{"compound": "SnSc6Te10", "space_group": "R-3m", "system": "-1.5% biaxial strain in the (0001) plane", "method": "rev-vdW-DF2", "remark": "doubtful: the gap is so narrow that the bands may be crossed or inverted", "theoretical lowest direct bandgap [eV]": 0.751}